DFT results

GGA-PBEsol run on TiCrCo2 (P4/mmm), neutral Ti-on-Co antisite, 32-atom cell, from the pure elements (remark: doubtful) finished: ΔEf = 0.93 eV